Calculated properties

- scheelite-type sodium metaperiodate, wavelength: 248, thickness: 2000, diameter: 80, bias: 5, gap: HSE06, bands: semilocal: AMSET (on r2SCAN's bands) photodiode electron mobility μn 18.4 cm² V⁻¹ s⁻¹, photodiode hole mobility μh 0.8 cm² V⁻¹ s⁻¹
- K2Sn2O3 (R32), wavelength: 580, thickness: 600, diameter: 10, bias: 0.5, gap: HSE06, bands: semilocal: AMSET (on r2SCAN's bands) (remark: without piezoelectric scattering) photodiode electron mobility μn 50.9 cm² V⁻¹ s⁻¹, photodiode hole mobility μh 87.6 cm² V⁻¹ s⁻¹
- Cs₃Rh₂Cl₉ (P6₃/mmc): AMSET (on r2SCAN's bands) photodiode electron mobility μn 1.1 cm² V⁻¹ s⁻¹, photodiode hole mobility μh 0.1 cm² V⁻¹ s⁻¹
- Tl4Ge8S3 (P-3m1), wavelength: 850, thickness: 1500, diameter: 20, bias: 2, gap: HSE06, bands: hse06: AMSET (on HSE06's bands) photodiode electron mobility μn 420.9 cm² V⁻¹ s⁻¹, photodiode hole mobility μh 117.1 cm² V⁻¹ s⁻¹
- C-type yttrium sesquioxide, wavelength: 193, thickness: 2000, diameter: 50, bias: 3, gap: HSE06, bands: semilocal: AMSET (on r2SCAN's bands) photodiode electron mobility μn 88.9 cm² V⁻¹ s⁻¹, photodiode hole mobility μh 18.6 cm² V⁻¹ s⁻¹
- Ga₅P₃Se₃ (Pmm2), wavelength: 430, thickness: 400, diameter: 20, bias: 0.8, gap: HSE06, bands: semilocal: AMSET (on r2SCAN's bands) photodiode electron mobility μn 331.6 cm² V⁻¹ s⁻¹, photodiode hole mobility μh 38.0 cm² V⁻¹ s⁻¹
- MgInGaTe₂Se₂ (C2), wavelength: 430, thickness: 400, diameter: 20, bias: 0.8, gap: HSE06, bands: semilocal: AMSET (on r2SCAN's bands) photodiode electron mobility μn 257.5 cm² V⁻¹ s⁻¹, photodiode hole mobility μh 72.7 cm² V⁻¹ s⁻¹
- Bi6MoO12 (R-3): AMSET (on r2SCAN's bands) photodiode electron mobility μn 21.4 cm² V⁻¹ s⁻¹, photodiode hole mobility μh 16.6 cm² V⁻¹ s⁻¹
- InS (indium(II) sulfide) (Pnnm): AMSET (on r2SCAN's bands) photodiode electron mobility μn 45.2 cm² V⁻¹ s⁻¹, photodiode hole mobility μh 30.4 cm² V⁻¹ s⁻¹
- inverse spinel magnesium indate (Imma): AMSET (on r2SCAN's bands) photodiode electron mobility μn 250.4 cm² V⁻¹ s⁻¹, photodiode hole mobility μh 4.4 cm² V⁻¹ s⁻¹
- RbNbS₂ (P-6m2), wavelength: 850, thickness: 1500, diameter: 20, bias: 2, gap: HSE06, bands: hse06: AMSET (on HSE06's bands) photodiode electron mobility μn 99.6 cm² V⁻¹ s⁻¹, photodiode hole mobility μh 124.6 cm² V⁻¹ s⁻¹
- Y₂InSbO₇ (Imma), wavelength: 248, thickness: 2000, diameter: 50, bias: 3, gap: HSE06, bands: semilocal: AMSET (on r2SCAN's bands) photodiode electron mobility μn 62.7 cm² V⁻¹ s⁻¹, photodiode hole mobility μh 10.0 cm² V⁻¹ s⁻¹
- MgAl₂Se₄ (R-3m): AMSET (on r2SCAN's bands) photodiode electron mobility μn 128.6 cm² V⁻¹ s⁻¹, photodiode hole mobility μh 23.1 cm² V⁻¹ s⁻¹
- MgGa₂Te₄ (Pc), wavelength: 430, thickness: 400, diameter: 20, bias: 0.8, gap: HSE06, bands: semilocal: AMSET (on r2SCAN's bands) photodiode electron mobility μn 49.5 cm² V⁻¹ s⁻¹, photodiode hole mobility μh 48.0 cm² V⁻¹ s⁻¹
- Rb2Ce2S5 (Cmce): AMSET (on HSE06's bands) photodiode electron mobility μn 0.5 cm² V⁻¹ s⁻¹, photodiode hole mobility μh 12.0 cm² V⁻¹ s⁻¹
- PdPtP₄ (P2₁/c), wavelength: 630, thickness: 600, diameter: 10, bias: 0.5, gap: HSE06, bands: semilocal: AMSET (on r2SCAN's bands) photodiode electron mobility μn 4687.1 cm² V⁻¹ s⁻¹, photodiode hole mobility μh 2139.7 cm² V⁻¹ s⁻¹
- CaAs2O6 (P-31m), wavelength: 193, thickness: 2000, diameter: 80, bias: 5, gap: HSE06, bands: semilocal: AMSET (on r2SCAN's bands) photodiode electron mobility μn 64.3 cm² V⁻¹ s⁻¹, photodiode hole mobility μh 3.0 cm² V⁻¹ s⁻¹
- rhombohedral tetraaluminium tricarbide (R-3m), wavelength: 250, thickness: 2000, diameter: 50, bias: 3, gap: HSE06, bands: semilocal: AMSET (on r2SCAN's bands) photodiode electron mobility μn 403.7 cm² V⁻¹ s⁻¹, photodiode hole mobility μh 33.2 cm² V⁻¹ s⁻¹
- CdZn2Ge3As2P4 (I-42d), wavelength: 670, thickness: 2000, diameter: 20, bias: 3, gap: HSE06, bands: semilocal: AMSET (on r2SCAN's bands) photodiode electron mobility μn 3606.1 cm² V⁻¹ s⁻¹, photodiode hole mobility μh 525.5 cm² V⁻¹ s⁻¹
- ordered CdSe₀.₂₅S₀.₇₅ (P-43m), wavelength: 405, thickness: 500, diameter: 20, bias: 1.2, gap: HSE06, bands: semilocal: AMSET (on r2SCAN's bands) photodiode electron mobility μn 332.9 cm² V⁻¹ s⁻¹, photodiode hole mobility μh 20.6 cm² V⁻¹ s⁻¹
- CoAuO₂ (P6₃/mmc): AMSET (on r2SCAN+U's bands) photodiode electron mobility μn 352.5 cm² V⁻¹ s⁻¹, photodiode hole mobility μh 353.2 cm² V⁻¹ s⁻¹
- ScInTe₃ (Cmc2₁): AMSET (on HSE06's bands) photodiode electron mobility μn 57.4 cm² V⁻¹ s⁻¹, photodiode hole mobility μh 118.0 cm² V⁻¹ s⁻¹
- Bi₂GeO₅ (Cmc2₁), wavelength: 355, thickness: 2000, diameter: 80, bias: 5, gap: HSE06, bands: semilocal, shift: -0.45: AMSET (on r2SCAN's bands) (remark: with an input set by hand) photodiode electron mobility μn 14.8 cm² V⁻¹ s⁻¹, photodiode hole mobility μh 2.2 cm² V⁻¹ s⁻¹
- BaGe₂PN₅ (P2₁2₁2₁), wavelength: 205, thickness: 2000, diameter: 50, bias: 3, gap: HSE06, bands: semilocal: AMSET (on r2SCAN's bands) photodiode electron mobility μn 92.1 cm² V⁻¹ s⁻¹, photodiode hole mobility μh 10.3 cm² V⁻¹ s⁻¹